DFT results

| compound | symmetry | functional | result |
|---|---|---|---|
| Zr6CoNi | #38 | r2SCAN | quadrupole coupling size (Ni) 24.2 MHz; highest NQR line (Ni) 12.2 MHz |
| Sr3InCrO6 | #167 | r²SCAN+U | quadrupole coupling size (In) 194 MHz; highest NQR line (In) 32.4 MHz; field gradient Vzz (Cr) -0.31 ×10²¹ V/m²; field gradient's asymmetry (Cr) 0.00; quadrupole coupling size (Cr) 1.13 MHz; highest NQR line (Cr) 0.565 MHz |
| SrPt2InSn | #11 | r2SCAN | quadrupole coupling size (In) 20.1 MHz; highest NQR line (In) 3.16 MHz; field gradient Vzz (Sn) 5.23 ×10²¹ V/m²; field gradient's asymmetry (Sn) 0.96 |
| CoNi2Pt | #123 | r2SCAN | quadrupole coupling size (Ni) 6.17 MHz; highest NQR line (Ni) 3.33 MHz |
| BaNiGe3 | #63 | r2SCAN | quadrupole coupling size (Ni) 1.78 MHz; highest NQR line (Ni) 0.987 MHz |
| ZnO | #87 | r2SCAN | quadrupole coupling size (O) 1.50 MHz; highest NQR line (O) 0.420 MHz |
| LiHCl2 | #8 | r²SCAN+rVV10 | quadrupole coupling size (H) 0.131 MHz; highest NQR line (H) 0.099 MHz |
| Ni3InSn5 | P6/mmm | r2SCAN | quadrupole coupling size (In) 20.4 MHz; highest NQR line (In) 3.40 MHz |
| Ti3Mn2Al | P4/mmm | r2SCAN | quadrupole coupling size (Al) 2.87 MHz; highest NQR line (Al) 0.862 MHz |
| Ti2VCl6 | #12 | r²SCAN+U+rVV10 | quadrupole coupling size (V) 0.498 MHz; highest NQR line (V) 0.104 MHz |
| SrLaRh2Ga4 | #38 | r2SCAN | quadrupole coupling size (La) 46.8 MHz; highest NQR line (La) 9.80 MHz |
| MgNi2F6 | P-31m | r²SCAN+U | quadrupole coupling size (Ni) 0.694 MHz; highest NQR line (Ni) 0.347 MHz; field gradient Vzz (F) -8.25 ×10²¹ V/m²; field gradient's asymmetry (F) 0.34 |
| V6CrGa | Amm2 | r2SCAN | quadrupole coupling size (Ga) 5.87 MHz; highest NQR line (Ga) 3.15 MHz |
| CaAgZnGe2 | I-4m2 | r2SCAN | quadrupole coupling size (Ge) 19.5 MHz; highest NQR line (Ge) 3.24 MHz |
| Hf2Pd2Zn3 | #12 | r2SCAN | quadrupole coupling size (Pd) 73.1 MHz; highest NQR line (Pd) 19.8 MHz |
| SrTaF6 | #166 | r2SCAN | quadrupole coupling size (Ta) 1022 MHz; highest NQR line (Ta) 219 MHz; field gradient Vzz (F) 6.39 ×10²¹ V/m²; field gradient's asymmetry (F) 0.35 |
| MnNiAl2 | #123 | r2SCAN | quadrupole coupling size (Ni) 4.06 MHz; highest NQR line (Ni) 2.03 MHz; field gradient Vzz (Al) 0.69 ×10²¹ V/m²; field gradient's asymmetry (Al) 1; quadrupole coupling size (Al) 2.43 MHz; highest NQR line (Al) 0.644 MHz |
| La7BiSb2N2 | I4/mmm | r²SCAN+rVV10 | quadrupole coupling size (Sb) 88.6 MHz; highest NQR line (Sb) 26.6 MHz; field gradient Vzz (N) 0.62 ×10²¹ V/m²; field gradient's asymmetry (N) 0.00; quadrupole coupling size (N) 0.306 MHz; highest NQR line (N) 0.229 MHz |
| Ba6Pd2Ag | #162 | r2SCAN | quadrupole coupling size (Pd) 7.03 MHz; highest NQR line (Pd) 2.11 MHz; field gradient Vzz (Ag) -0.21 ×10²¹ V/m²; field gradient's asymmetry (Ag) 0.00 |
| Cu2GaS3 | #44 | r2SCAN | quadrupole coupling size (Ga) 10.8 MHz; highest NQR line (Ga) 5.76 MHz |
| CsCu2ICl2 | #11 | r²SCAN+rVV10 | quadrupole coupling size (Cu) 14.8 MHz; highest NQR line (Cu) 7.94 MHz; field gradient Vzz (I) 25.6 ×10²¹ V/m²; field gradient's asymmetry (I) 0.53; quadrupole coupling size (I) 426 MHz; highest NQR line (I) 122 MHz |
| V2AlC MAX phase | - | r2SCAN | quadrupole coupling size (Al) 12.2 MHz; highest NQR line (Al) 3.65 MHz; field gradient Vzz (C) 0.14 ×10²¹ V/m²; field gradient's asymmetry (C) 0.00 |
| SrMgPt2Zn2 | P-3m1 | r2SCAN | quadrupole coupling size (Mg) 2.88 MHz; highest NQR line (Mg) 0.863 MHz; field gradient Vzz (Zn) 5.65 ×10²¹ V/m²; field gradient's asymmetry (Zn) 0.00; quadrupole coupling size (Zn) 16.7 MHz; highest NQR line (Zn) 5.00 MHz |
| Cr3SCl7 | #156 | r²SCAN+U+rVV10 | quadrupole coupling size (S) 6.62 MHz; highest NQR line (S) 3.31 MHz |